formula & space group & system & functional & theoretical widest DOS gap near the Fermi level EF [eV] & theoretical gap between the highest occupied and lowest unoccupied levels [eV] \\
\hline
InScN2 & Pmmm & neutral nitrogen monovacancy (VN) (next to 6 In), supercell size: 24 atoms & PBEsol & 0.363 & 0.000 \\